## interstitial H near the interface of SiO2 on the polar faces of 4H-SiC, 1.0 Å into the 4H-SiC from interface 1, the Si face, (0001), of 4H-SiC against SiO2, bonded to 1 C + 1 Si at charge +1, bonded to 3 Si at charge -1
HSE results
remark: one site in one model; a metastable level; this method missed its lab check
ε(+1/0) − E_VBM, 4H-SiC: 2.50 eV
+1/0 transition level below the CBM of 4H-SiC: 0.63 eV
defect level (+1/0) above EV of a-SiO2: 4.67 eV
EC − Et (+1/0, a-SiO2): 2.80 eV